Computed values

Calculations on hexagonal WC in P6_3/mmc, No. 194 with r²SCAN yield a density of states within about 0.2 eV of the Fermi level of 0.276 states/eV per atom, a mean Fermi velocity of 3.670 10⁵ m/s and an energy relative to the P4/nmm structure of -220.2 meV/atom. Calculations on ferroelectric LiTaO3 in R3c with LAK yield a calculated smallest direct gap of 4.568 eV. In experiments on it, the smallest direct gap is 4.9 eV (298 K). Calculations on beta-MgMoO4 in C2/m (-2.25% biaxial strain in the (001) plane, other dimensions held) with r²SCAN yield an energy relative to the unstrained cell of 10.84 meV/atom and a mean in-plane stress, positive in tension of -5.623 GPa. Calculations on monoclinic SnSr3Ge5P6 in Cm, No. 8 with r²SCAN yield a formation energy of -0.47 eV/atom. Calculations on monoclinic Mg5CaSe6 in C2/m, No. 12 with M11 yield a calculated band gap of 7.97 eV. With WC, we obtain for Cr2Pt3 in I4/mmm (remark: doubtful) a largest spin moment on one atom of 0.510 μB. With GGA-PBEsol, we obtain for tetragonal NiBa2P2 in I4/mmm, No. 139 (at p = 1 GPa) a magnetic moment of 0.14 μB/atom. With HSE06+D3, we obtain for triclinic C18H10Cl2O2S2 in P-1, No. 2 (-0.75% uniaxial deformation along [100]) a longest distance from O to its first shell of neighbours of 1.224 Å and a mean transverse strain of 0.306 %. With PBEsol+SOC, we obtain for trigonal MnAs2O6 in P-31m, No. 162 (two-up, one-down spin sequence) a largest spin moment on one atom of 4.481 μB, a largest orbital moment on one atom, in size of 0.001 μB and an energy relative to the parallel start of -13.01 meV per Mn atom. Calculations on rhombohedral NiCo6Fe2Sc3 in R-3m, No. 166 with r²SCAN yield a magnetic moment of 1.08 μB/atom. Calculations on PdCo2RhO6 in R3 (R3 order with 75% unlike pairs) with CHGNet 0.3.0 (machine-learned potential) yield a volume of 10.7 Å³/atom. With GGA-PBEsol, we obtain for orthorhombic ZnMg3Cu4Ag in Fmm2, No. 42 a calculated band gap of 0.00 eV. With GGA-PBEsol, we obtain for YAl3O6 in R-3 a lowest optical phonon at the zone centre (negative if imaginary) of 94.58 cm⁻¹, a mean electronic relative permittivity of 3.473, a long-wavelength refractive index (mean over directions) of 1.864 and a birefringence (extraordinary less ordinary index) of -0.114. With LDA, we obtain for trigonal ordered Ba0.5Sr0.5SO4 in P-3m1, No. 164 a bulk modulus of 72 GPa. With HSE, we obtain for SiTe2 in Pa-3 (-1.6% uniaxial strain along [111]) a volume of 25.2 Å³/atom. With GGA-PBEsol, we obtain for MnRhNi6 in Fmmm a density of states within about 0.2 eV of the Fermi level of 1.485 states/eV per atom, a spin polarisation near the Fermi level of -29.88 % and a largest spin moment on one atom of 3.176 μB.